Calculated properties

compound, symmetry, case, theory, E_f [eV per atom]
CsDyMgSe3, Cmcm, -, r2SCAN, -1.84
Cu4Ga3AlTe8, P-4, -, r2SCAN+rVV10, -0.34
cesium stannate, Cmcm, -, r2SCAN, -1.75
Cu2HgSiTe2S2, C2, -, r2SCAN, -0.29
KCr24S36, P-3m1, -, r2SCAN, -1.02
HfBe2C2, P-3m1, -, HSE06, -0.53
Zn20Al19Sb3As20S18, Cm, -, r2SCANh, -0.74
In3PS3, Pmn21, -, r2SCAN+rVV10, -0.59
La2RuIr3, P-3m1, -, r2SCAN+rVV10, -0.60
Er8AgAl7O24, P-1, spin-paired calculation, r2SCAN0, -3.49
MoPt, Pmma, -, r2SCAN, -0.35
MnFe3Al4, P4/mmm, -, r2SCAN, -0.26